1. rearranged form of amorphous HfO2 with F, then modified (O replaced by 2 F: 1.7 per nm²), recoil ejection of HfF from the surface, HfF pushed outward along the surface normal as a whole, 5 Hf-O and 2 Hf-F bonds to the substrate, Hf 3.35 Å under the highest atom, 1.19 nm² surface cell, 0 K: HSE06 on r2SCAN geometries (remark: not checked against measurements; a learned potential made the glass) frozen-geometry removal energy E_rem of neutral HfF 20.47 eV